SrMoO3(SeO3) (space group P-1) was studied in r2SCAN shifted to the HSE06 gap, where its zero-frequency electronic refractive index equals 2.03, its ion-clamped dielectric constant equals 4.10, its 589 nm refractive index equals 2.09, its optical anisotropy Δn in the long-wavelength limit equals 0.128, its birefringence at 589 nm equals 0.154 and its V_d equals 22.